Relaxed structures from a DFT study of BH3 adsorbed on bare cubic TaN(100), distorted

They can include metastable forms and reference structures, such as a clean host or a free molecule. Learned potentials proposed many of the starting structures, and made any amorphous part.

A slab (BH3N48Ta48), relaxed in r2SCAN+rVV10 with the first 32 atoms held:
100
Lattice="12.4087 0 0 0 12.4087 0 0 0 22" pbc="T T F"
N 0 0 5
N 3.102 0 5
N 6.204 0 5
N 9.306 0 5
Ta 1.551 1.551 5
Ta 4.653 1.551 5
Ta 7.755 1.551 5
Ta 10.858 1.551 5
N 0 3.102 5
N 3.102 3.102 5
N 6.204 3.102 5
N 9.306 3.102 5
Ta 1.551 4.653 5
Ta 4.653 4.653 5
Ta 7.755 4.653 5
Ta 10.858 4.653 5
N 0 6.204 5
N 3.102 6.204 5
N 6.204 6.204 5
N 9.306 6.204 5
Ta 1.551 7.755 5
Ta 4.653 7.755 5
Ta 7.755 7.755 5
Ta 10.858 7.755 5
N 0 9.306 5
N 3.102 9.306 5
N 6.204 9.306 5
N 9.306 9.306 5
Ta 1.551 10.858 5
Ta 4.653 10.858 5
Ta 7.755 10.858 5
Ta 10.858 10.858 5
Ta 9.174 0.001 7.118
N 4.628 1.351 7.106
N 1.585 1.732 7.098
N 7.766 1.722 7.146
Ta 3.311 3.068 7.149
Ta 9.449 3.094 7.114
N 1.601 4.46 7.104
N 7.759 4.485 7.118
N 4.589 4.825 7.109
N 10.845 4.823 7.131
Ta 9.143 6.204 7.115
N 4.59 7.583 7.109
N 10.846 7.585 7.131
N 1.601 7.948 7.104
N 7.758 7.924 7.118
Ta 3.312 9.34 7.148
Ta 9.449 9.314 7.114
N 1.586 10.676 7.098
N 7.767 10.687 7.145
N 4.627 11.058 7.106
Ta 0.152 -0.001 7.206
Ta 2.9 0 7.161
Ta 6.307 0 7.241
N 10.859 1.377 7.153
Ta 6.062 3.111 7.209
Ta 12.319 3.101 7.231
Ta 0.143 6.204 7.195
Ta 2.882 6.204 7.156
Ta 6.3 6.204 7.245
Ta 6.062 9.298 7.208
Ta 12.319 9.307 7.231
N 10.858 11.031 7.152
Ta 7.631 1.437 9.243
Ta 4.763 1.488 9.221
Ta 1.437 1.62 9.218
Ta 10.985 1.662 9.245
Ta 10.978 4.538 9.229
Ta 1.43 4.584 9.22
Ta 4.748 4.746 9.221
Ta 4.748 7.662 9.221
Ta 1.429 7.825 9.22
Ta 10.978 7.87 9.229
Ta 10.986 10.747 9.245
Ta 1.436 10.788 9.218
Ta 4.763 10.92 9.22
Ta 7.631 10.971 9.243
N 9.317 3.102 9.335
Ta 7.623 4.79 9.329
N 9.332 6.204 9.28
Ta 7.623 7.617 9.329
N 9.317 9.306 9.335
N 3.068 0 9.378
N 9.302 -0.001 9.355
N 3.141 3.123 9.353
N 3.051 6.204 9.378
N 3.141 9.286 9.352
N 6.229 3.102 9.542
N 12.37 6.204 9.546
N 6.229 9.306 9.542
N 12.381 0 9.559
N 6.166 0 9.877
N 0.028 3.1 9.901
N 0.028 9.308 9.902
N 6.085 6.204 10.165
H 7.783 5.163 11.287
H 7.784 7.245 11.287
B 6.987 6.204 11.364
H 6.566 6.204 12.489

A slab (BH3N48Ta48), relaxed in r2SCAN+rVV10 with the first 32 atoms held:
100
Lattice="12.4087 0 0 0 12.4087 0 0 0 22" pbc="T T F"
N 0 0 5
N 3.102 0 5
N 6.204 0 5
N 9.306 0 5
Ta 1.551 1.551 5
Ta 4.653 1.551 5
Ta 7.755 1.551 5
Ta 10.858 1.551 5
N 0 3.102 5
N 3.102 3.102 5
N 6.204 3.102 5
N 9.306 3.102 5
Ta 1.551 4.653 5
Ta 4.653 4.653 5
Ta 7.755 4.653 5
Ta 10.858 4.653 5
N 0 6.204 5
N 3.102 6.204 5
N 6.204 6.204 5
N 9.306 6.204 5
Ta 1.551 7.755 5
Ta 4.653 7.755 5
Ta 7.755 7.755 5
Ta 10.858 7.755 5
N 0 9.306 5
N 3.102 9.306 5
N 6.204 9.306 5
N 9.306 9.306 5
Ta 1.551 10.858 5
Ta 4.653 10.858 5
Ta 7.755 10.858 5
Ta 10.858 10.858 5
Ta 9.157 0 7.119
N 4.587 1.367 7.109
N 1.611 1.742 7.104
N 7.765 1.722 7.145
Ta 9.46 3.099 7.116
N 1.603 4.482 7.107
N 7.754 4.464 7.083
N 10.847 4.822 7.149
N 4.673 4.86 7.098
Ta 9.162 6.205 7.12
N 4.671 7.548 7.098
N 1.605 7.925 7.107
N 7.754 7.946 7.082
Ta 9.46 9.307 7.116
N 1.609 10.665 7.103
N 7.766 10.687 7.144
N 4.588 11.042 7.108
Ta 0.137 0 7.19
Ta 6.284 0.001 7.222
N 10.847 1.375 7.154
Ta 3.312 3.125 7.152
Ta 6.062 3.094 7.215
Ta 12.334 3.094 7.216
Ta 0.156 6.204 7.186
Ta 2.924 6.203 7.154
N 10.847 7.583 7.15
Ta 3.312 9.285 7.152
Ta 6.062 9.313 7.215
Ta 12.335 9.31 7.215
N 10.847 11.031 7.153
Ta 2.878 12.407 7.158
Ta 6.382 6.206 7.272
Ta 7.646 1.429 9.241
Ta 4.784 1.473 9.229
Ta 1.456 1.633 9.227
Ta 11.049 4.487 9.245
Ta 1.448 4.56 9.219
Ta 4.711 4.608 9.192
Ta 1.448 7.847 9.22
Ta 4.712 7.799 9.192
Ta 11.049 7.92 9.245
Ta 1.456 10.774 9.226
Ta 11.007 10.758 9.249
Ta 4.784 10.935 9.228
Ta 7.646 10.979 9.241
Ta 11.007 1.649 9.25
N 9.341 3.1 9.341
Ta 7.646 4.73 9.26
N 3.064 6.204 9.34
Ta 7.647 7.677 9.26
N 9.341 9.307 9.341
N 3.083 0 9.352
N 9.317 0 9.352
N 3.143 3.075 9.419
N 9.376 6.204 9.414
N 3.143 9.332 9.418
N 12.4 6.203 9.51
N 12.4 -0.001 9.556
N 6.247 3.086 9.561
N 6.057 6.204 9.6
N 6.248 9.322 9.559
N 6.189 0 9.924
N 0.05 3.076 9.965
N 0.05 9.331 9.964
B 8.89 6.204 10.866
H 8.132 5.177 11.131
H 8.129 7.229 11.131
H 9.72 6.205 11.744

A slab (BH3N48Ta48), relaxed in r2SCAN+rVV10 with the first 32 atoms held:
100
Lattice="12.4087 0 0 0 12.4087 0 0 0 22" pbc="T T F"
N 0 0 5
N 3.102 0 5
N 6.204 0 5
N 9.306 0 5
Ta 1.551 1.551 5
Ta 4.653 1.551 5
Ta 7.755 1.551 5
Ta 10.858 1.551 5
N 0 3.102 5
N 3.102 3.102 5
N 6.204 3.102 5
N 9.306 3.102 5
Ta 1.551 4.653 5
Ta 4.653 4.653 5
Ta 7.755 4.653 5
Ta 10.858 4.653 5
N 0 6.204 5
N 3.102 6.204 5
N 6.204 6.204 5
N 9.306 6.204 5
Ta 1.551 7.755 5
Ta 4.653 7.755 5
Ta 7.755 7.755 5
Ta 10.858 7.755 5
N 0 9.306 5
N 3.102 9.306 5
N 6.204 9.306 5
N 9.306 9.306 5
Ta 1.551 10.858 5
Ta 4.653 10.858 5
Ta 7.755 10.858 5
Ta 10.858 10.858 5
Ta 9.174 0 7.113
N 4.616 1.36 7.1
N 10.857 1.379 7.142
N 1.596 1.736 7.101
N 7.769 1.72 7.149
Ta 9.451 3.095 7.109
N 1.597 4.459 7.103
N 7.764 4.485 7.144
N 4.594 4.828 7.088
N 10.848 4.823 7.146
Ta 9.168 6.204 7.117
N 4.594 7.581 7.087
N 10.847 7.587 7.145
N 7.765 7.923 7.143
N 1.597 7.951 7.103
Ta 9.451 9.316 7.109
N 1.596 10.674 7.101
N 7.768 10.689 7.149
N 4.617 11.049 7.101
N 10.857 11.031 7.142
Ta 0.158 0.001 7.201
Ta 2.893 0 7.16
Ta 6.3 0 7.235
Ta 3.323 3.093 7.175
Ta 6.052 3.108 7.21
Ta 12.321 3.102 7.232
Ta 0.145 6.205 7.19
Ta 2.883 6.205 7.158
Ta 6.245 6.204 7.235
Ta 3.323 9.316 7.175
Ta 6.052 9.301 7.21
Ta 12.322 9.307 7.231
Ta 7.627 1.437 9.246
Ta 4.772 1.475 9.223
Ta 1.427 1.621 9.222
Ta 10.979 1.671 9.239
Ta 10.989 4.545 9.243
Ta 1.432 4.573 9.216
Ta 7.664 4.754 9.229
Ta 7.665 7.656 9.228
Ta 1.431 7.839 9.217
Ta 10.989 7.864 9.243
Ta 10.978 10.738 9.239
Ta 1.427 10.789 9.222
Ta 4.772 10.937 9.223
Ta 7.627 10.975 9.246
N 3.127 3.103 9.345
N 9.309 3.116 9.345
Ta 4.791 4.777 9.308
N 3.035 6.205 9.306
Ta 4.789 7.634 9.307
N 3.126 9.307 9.345
N 9.309 9.294 9.345
N 3.065 0 9.37
N 9.295 0 9.351
N 9.321 6.205 9.353
N 12.365 0 9.547
N 6.25 3.102 9.548
N 12.381 6.205 9.542
N 6.25 9.308 9.547
N 6.18 0.001 9.915
N 0.028 3.099 9.91
N 0.026 9.311 9.912
N 6.327 6.207 10.137
H 4.643 5.161 11.276
B 5.434 6.205 11.346
H 4.642 7.25 11.276
H 5.868 6.205 12.465

A slab (BH3N48Ta48), relaxed in rev-vdW-DF2 with the first 32 atoms held:
100
Lattice="12.4534 0 0 0 12.4534 0 0 0 22.0792" pbc="T T F"
N 0 0 5.018
N 3.113 0 5.018
N 6.226 0 5.018
N 9.339 0 5.018
Ta 1.557 1.557 5.018
Ta 4.67 1.557 5.018
Ta 7.783 1.557 5.018
Ta 10.897 1.557 5.018
N 0 3.113 5.018
N 3.113 3.113 5.018
N 6.226 3.113 5.018
N 9.339 3.113 5.018
Ta 1.557 4.67 5.018
Ta 4.67 4.67 5.018
Ta 7.783 4.67 5.018
Ta 10.897 4.67 5.018
N 0 6.226 5.018
N 3.113 6.226 5.018
N 6.226 6.226 5.018
N 9.339 6.226 5.018
Ta 1.557 7.783 5.018
Ta 4.67 7.783 5.018
Ta 7.783 7.783 5.018
Ta 10.897 7.783 5.018
N 0 9.339 5.018
N 3.113 9.339 5.018
N 6.226 9.339 5.018
N 9.339 9.339 5.018
Ta 1.557 10.897 5.018
Ta 4.67 10.897 5.018
Ta 7.783 10.897 5.018
Ta 10.897 10.897 5.018
N 4.649 1.377 7.145
N 1.581 1.735 7.149
N 1.582 4.481 7.146
N 4.621 4.831 7.119
N 4.621 7.623 7.118
N 1.583 7.973 7.147
N 1.581 10.719 7.149
N 4.649 11.076 7.146
Ta 0.138 0.001 7.24
Ta 2.935 0 7.179
Ta 9.206 0 7.155
N 10.894 1.39 7.163
N 7.794 1.722 7.173
Ta 3.309 3.105 7.196
Ta 6.088 3.123 7.244
Ta 9.478 3.107 7.156
N 7.791 4.506 7.168
N 10.886 4.835 7.167
Ta 0.127 6.228 7.235
Ta 2.926 6.227 7.179
Ta 6.268 6.227 7.247
Ta 9.2 6.226 7.162
N 10.885 7.62 7.167
N 7.792 7.947 7.167
Ta 3.309 9.349 7.196
Ta 6.088 9.331 7.244
Ta 9.478 9.349 7.155
N 7.793 10.732 7.173
N 10.895 11.065 7.162
Ta 6.328 0 7.262
Ta 12.352 3.112 7.261
Ta 12.353 9.342 7.26
Ta 4.762 1.505 9.267
Ta 7.675 1.464 9.284
Ta 1.458 1.565 9.267
Ta 10.985 1.641 9.27
Ta 1.462 4.649 9.257
Ta 10.991 4.598 9.273
Ta 4.79 4.782 9.346
Ta 7.704 4.759 9.271
Ta 4.788 7.673 9.345
Ta 7.705 7.697 9.27
Ta 1.461 7.807 9.258
Ta 10.992 7.855 9.273
Ta 10.985 10.812 9.27
Ta 1.458 10.889 9.267
Ta 4.762 10.952 9.267
Ta 7.675 10.992 9.284
N 3.071 0 9.445
N 9.336 0 9.413
N 3.137 3.116 9.384
N 9.329 3.125 9.4
N 3.047 6.227 9.379
N 9.36 6.227 9.418
N 3.137 9.339 9.384
N 9.329 9.329 9.399
N 12.407 0 9.626
N 6.258 3.114 9.584
N 12.423 6.227 9.62
N 6.257 9.341 9.583
N 6.199 0.001 9.846
N 0.036 3.112 9.775
N 0.035 9.343 9.777
N 6.345 6.229 10.147
H 4.669 5.179 11.317
H 4.669 7.277 11.316
B 5.463 6.228 11.372
H 5.923 6.227 12.488

A slab (BH3N48Ta48), relaxed in vdW-DF2 with the first 32 atoms held:
100
Lattice="12.7711 0 0 0 12.7711 0 0 0 22.6424" pbc="T T F"
N 0 0 5.146
N 3.193 0 5.146
N 6.385 0 5.146
N 9.578 0 5.146
Ta 1.596 1.596 5.146
Ta 4.789 1.596 5.146
Ta 7.981 1.596 5.146
Ta 11.175 1.596 5.146
N 0 3.193 5.146
N 3.193 3.193 5.146
N 6.385 3.193 5.146
N 9.578 3.193 5.146
Ta 1.596 4.789 5.146
Ta 4.789 4.789 5.146
Ta 7.981 4.789 5.146
Ta 11.175 4.789 5.146
N 0 6.385 5.146
N 3.193 6.385 5.146
N 6.385 6.385 5.146
N 9.578 6.385 5.146
Ta 1.596 7.981 5.146
Ta 4.789 7.981 5.146
Ta 7.981 7.981 5.146
Ta 11.175 7.981 5.146
N 0 9.578 5.146
N 3.193 9.578 5.146
N 6.385 9.578 5.146
N 9.578 9.578 5.146
Ta 1.596 11.175 5.146
Ta 4.789 11.175 5.146
Ta 7.981 11.175 5.146
Ta 11.175 11.175 5.146
Ta 9.453 0 7.325
N 4.738 1.407 7.319
N 1.655 1.787 7.321
Ta 9.716 3.178 7.318
N 1.652 4.596 7.321
N 4.728 4.975 7.293
Ta 9.444 6.385 7.324
N 4.729 7.796 7.291
N 1.653 8.177 7.322
Ta 9.717 9.596 7.318
N 1.655 10.986 7.321
N 4.739 11.364 7.32
Ta 0.168 0.001 7.413
Ta 2.957 0 7.377
N 11.172 1.423 7.38
N 7.996 1.76 7.391
Ta 3.439 3.191 7.395
Ta 6.225 3.199 7.427
N 7.997 4.621 7.382
N 11.158 4.954 7.378
Ta 0.155 6.387 7.4
Ta 2.949 6.386 7.376
N 11.157 7.819 7.378
N 7.998 8.15 7.38
Ta 3.439 9.58 7.395
Ta 6.225 9.572 7.427
N 7.995 11.011 7.39
N 11.172 11.349 7.38
Ta 6.462 0 7.488
Ta 12.697 3.191 7.481
Ta 6.422 6.385 7.488
Ta 12.698 9.58 7.481
Ta 4.936 1.487 9.537
Ta 1.448 1.697 9.534
Ta 1.448 4.679 9.525
Ta 7.871 4.911 9.533
N 3.14 6.386 9.544
Ta 7.872 7.862 9.532
Ta 1.447 8.094 9.526
Ta 1.448 11.075 9.534
Ta 4.937 11.287 9.537
N 3.178 0 9.596
N 9.534 0 9.604
Ta 7.833 1.455 9.564
Ta 11.319 1.742 9.554
N 3.196 3.194 9.585
N 9.614 3.209 9.597
Ta 11.325 4.653 9.554
Ta 4.933 4.921 9.596
N 9.558 6.386 9.602
Ta 4.931 7.852 9.595
Ta 11.325 8.118 9.554
N 3.196 9.579 9.585
N 9.614 9.563 9.596
Ta 11.319 11.028 9.555
Ta 7.832 11.319 9.564
N 12.726 0 9.804
N 6.44 3.19 9.814
N 12.736 6.386 9.792
N 6.44 9.583 9.813
N 6.363 0.001 10.286
N 0.026 3.191 10.271
N 0.025 9.581 10.274
N 6.505 6.388 10.468
H 4.818 5.347 11.601
H 4.818 7.426 11.6
B 5.603 6.386 11.691
H 6.047 6.386 12.801

A slab (BH3N48Ta48), relaxed in RPBE with the first 32 atoms held:
100
Lattice="12.5552 0 0 0 12.5552 0 0 0 22.2596" pbc="T T F"
N 0 0 5.059
N 3.139 0 5.059
N 6.277 0 5.059
N 9.416 0 5.059
Ta 1.569 1.569 5.059
Ta 4.708 1.569 5.059
Ta 7.846 1.569 5.059
Ta 10.986 1.569 5.059
N 0 3.139 5.059
N 3.139 3.139 5.059
N 6.277 3.139 5.059
N 9.416 3.139 5.059
Ta 1.569 4.708 5.059
Ta 4.708 4.708 5.059
Ta 7.846 4.708 5.059
Ta 10.986 4.708 5.059
N 0 6.277 5.059
N 3.139 6.277 5.059
N 6.277 6.277 5.059
N 9.416 6.277 5.059
Ta 1.569 7.846 5.059
Ta 4.708 7.846 5.059
Ta 7.846 7.846 5.059
Ta 10.986 7.846 5.059
N 0 9.416 5.059
N 3.139 9.416 5.059
N 6.277 9.416 5.059
N 9.416 9.416 5.059
Ta 1.569 10.986 5.059
Ta 4.708 10.986 5.059
Ta 7.846 10.986 5.059
Ta 10.986 10.986 5.059
Ta 2.943 0 7.249
Ta 9.285 0 7.206
N 4.674 1.386 7.19
N 10.979 1.398 7.223
N 1.608 1.748 7.191
N 7.865 1.739 7.232
Ta 9.558 3.133 7.204
N 1.61 4.518 7.191
N 7.859 4.54 7.224
N 4.652 4.875 7.174
N 10.974 4.878 7.227
Ta 9.282 6.277 7.212
N 4.652 7.681 7.173
N 10.973 7.678 7.227
N 1.61 8.038 7.192
N 7.86 8.015 7.222
Ta 9.558 9.424 7.204
N 1.608 10.809 7.191
N 7.864 10.817 7.231
N 4.674 11.169 7.191
N 10.98 11.158 7.223
Ta 0.145 0.001 7.284
Ta 6.37 0 7.297
Ta 3.347 3.131 7.266
Ta 6.136 3.147 7.295
Ta 12.47 3.139 7.295
Ta 0.132 6.279 7.274
Ta 2.936 6.278 7.25
Ta 6.309 6.277 7.303
Ta 3.347 9.425 7.265
Ta 6.136 9.408 7.295
Ta 12.47 9.417 7.294
Ta 4.82 1.49 9.331
Ta 7.714 1.456 9.349
Ta 1.45 1.633 9.331
Ta 11.106 1.687 9.339
Ta 1.457 4.633 9.322
Ta 11.117 4.608 9.344
Ta 7.762 4.806 9.329
Ta 7.763 7.751 9.328
Ta 1.456 7.925 9.323
Ta 11.117 7.947 9.344
Ta 1.45 10.923 9.331
Ta 11.106 10.868 9.34
Ta 4.821 11.068 9.332
Ta 7.714 11.102 9.349
Ta 4.845 4.833 9.424
N 3.065 6.278 9.437
Ta 4.843 7.725 9.423
N 3.096 0 9.508
N 9.394 0 9.479
N 3.165 3.138 9.473
N 9.427 3.154 9.474
N 9.43 6.278 9.482
N 3.164 9.419 9.474
N 9.427 9.402 9.474
N 12.516 0 9.672
N 6.316 3.137 9.662
N 12.537 6.278 9.669
N 6.315 9.42 9.662
N 6.253 0.001 10.023
N 0.028 3.136 10.001
N 0.027 9.42 10.004
N 6.41 6.28 10.251
H 4.715 5.227 11.409
H 4.714 7.33 11.409
B 5.506 6.278 11.469
H 5.945 6.278 12.598
